TaN (P-6m2), random distribution of Cl on the N sublattice, 2.9 per 100 lattice sites, or 6% of the N sites
functional: PBEsol
typical distance from Cl to the nearest Cl: 4.76 Å
typical distance from Cl to the nearest N: 2.90 Å
typical distance from Cl to the nearest Ta: 2.33 Å
typical distance from N to the nearest N: 2.88 Å
typical distance from N to the nearest Ta: 2.18 Å
typical distance from Ta to the nearest Ta: 2.85 Å

Mo$_{2}$N (I4$_{1}$/amd), random distribution of Cl on the N sublattice, 12.0 per 100 lattice sites, or 36% of the N sites
functional: PBEsol
remark: the perfect host distorts too; even the perfect host changes shape in PBEsol, so it may not keep this structure; the lattice partly rebuilt itself on relaxing; a cell changed shape, which a film might not allow; not fully relaxed
typical distance from Cl to the nearest Cl: 2.76 Å
typical distance from Cl to the nearest N: 2.79 Å
typical distance from Cl to the nearest Mo: 2.36 Å
typical distance from N to the nearest N: 2.87 Å
typical distance from N to the nearest Mo: 2.05 Å
typical distance from Mo to the nearest Mo: 2.63 Å